Computed values

We ran PBEsol ΔSCF on r2SCAN geometries on the Si_N-Vac_N complex in beta-silicon nitride (charge +2, on the N site with 3 Si at 1.73 to 1.74 Å and the N site with 3 Si at 1.73 Å, atom: N with 4 Si at 1.86 to 1.92 Å, 1.9 Å from the defect) (remark: such values missed their lab check) and found that its N 1s core-level shift relative to the same site in the perfect crystal is 2.25 eV and its N 1s binding energy minus its site-averaged value in the defect-free lattice is 1.96 eV.

When H₂_ads → 2 H_ads on Mo(321) (SiCl precoverage = 5.4 nm⁻²) (1.11 nm² cell) is calculated with r2SCAN+rVV10//rev-vdW-DF2 (remark: the same calculation in rev-vdW-DF2 missed its lab check on clean surfaces' barriers; an adsorbed state may be short-lived; it may split as it lands; the layer is metastable), the transition-state energy relative to the adsorbed reactant is 0.13 eV.

We ran PBE0-D3(BJ)//ωB97X-D3(BJ) on the Cu(dmap)2 + H → Cu(CH₃N(CH₂)CH₂CH(CH₃)O)(dmap) + H₂ abstraction channel in the gas phase (dmap: 1-dimethylamino-2-propoxide) (remark: the same calculation in ωB97M-V missed its lab check on activation energies; spin-contaminated) and found that its enthalpy of activation at 298 K (singlet pathway, from separated reactants) is 10.8 kJ/mol.

When NO on Si-terminated tetragonal MoSi₂(112) is calculated with rev-vdW-DF2 (remark: this method missed its lab check on binding energies; the surface itself rearranges), the adsorption Gibbs free energy ΔG_ads(T, p) at T = 200 °C and p = 10 Pa, harmonic approximation is -1.25 eV, the adsorption Gibbs free energy ΔG_ads(T, p) at T = 300 °C and p = 10 Pa, harmonic approximation is -0.99 eV and the adsorption Gibbs free energy ΔG_ads(T, p) at T = 400 °C and p = 10 Pa, harmonic approximation is -0.73 eV.